Task: estimate the r2SCAN+SOC result for hole carriers in half-Heusler NbRuSb (F4̄3m, no. 216) (remark: The undoped crystal's own electrons and holes change the coefficient by 10 μV/K or more up to 10¹⁸ per cm³ at 600 K and up to 10¹⁹ at 900 K, and the second set's often at heavier doping and lower temperature too. Those values, of which some even have their sign reversed, hang on the gap, and on giving electrons and holes the same relaxation time. HSE06 gives these bands a gap of 1.00 eV).
Answer: Seebeck coefficient S at T = 900 K and doping concentration 1e+18 cm⁻³ -64 μV/K, Seebeck coefficient S at T = 900 K and doping concentration 1e+19 cm⁻³ 222 μV/K, Seebeck coefficient S at T = 900 K and doping concentration 1e+20 cm⁻³ 370 μV/K and Seebeck coefficient S at T = 900 K and doping concentration 1e+21 cm⁻³ 192 μV/K

Q: What does r2SCAN+rVV10 give for thorium triselenide (P2₁/m, no. 11)?
A: The volume per atom is 29.1 A^3/atom.

Task: estimate the DFT (r2SCAN) result for SrCdB₂O₅ (C2/c, no. 15) (temperature: 300 K).
Answer: a-axis lattice thermal conductivity of a single 100 nm grain 1.9 W/mK, lattice thermal conductivity κ_L of an individual 100 nm crystallite along the b axis 1.8 W/mK and single-grain lattice thermal conductivity κ_l (c axis, 100 nm grain) 1.6 W/mK

Task: estimate the r2SCAN+SOC result for hole carriers in La₃YO₆ (R3̄, no. 148) (remark: The holes are so heavy that they may hop rather than move in bands, which the calculation assumes).
Answer: Seebeck coefficient S at T = 900 K and doping concentration 1e+18 cm⁻³ 870 μV/K, Seebeck coefficient S at T = 900 K and doping concentration 1e+19 cm⁻³ 672 μV/K, Seebeck coefficient S at T = 900 K and doping concentration 1e+20 cm⁻³ 473 μV/K and Seebeck coefficient S at T = 900 K and doping concentration 1e+21 cm⁻³ 275 μV/K